{"compound": "AlSb(001) covered by CoSi2", "method": "r2SCAN with HSE06 band edges", "remark": "this method failed a lab check: a barrier's change between two contacts on one III–V crystal; this method failed a lab check: a barrier's change between two nitrides or other such compounds on Si or Ge", "electron barrier [eV]": 1.02, "hole barrier [eV]": 0.547}
{"compound": "film of PdSi(011) on Si2N2O(100)", "method": "r2SCAN+rVV10 with HSE06 band edges", "remark": "this method failed a lab check: a barrier's change between two metals on one substrate", "electron barrier [eV]": 4.02, "hole barrier [eV]": 2.64}
{"compound": "ML TiS3 in contact with TaN(110)", "method": "r2SCAN+rVV10 with HSE06 band edges", "remark": "the sheet didn't stay whole; this method failed a lab check: a barrier's change between two contacts, against spectra", "electron barrier [eV]": 0.0217, "hole barrier [eV]": 1.09}
{"compound": "Fd-3m LaNi2(111) on P-6m2 GaSe(0001)", "method": "r2SCAN+rVV10 with HSE06 band edges", "remark": "this method failed a lab check: a barrier's change between two metals on one substrate", "electron barrier [eV]": 1.19, "hole barrier [eV]": 0.588}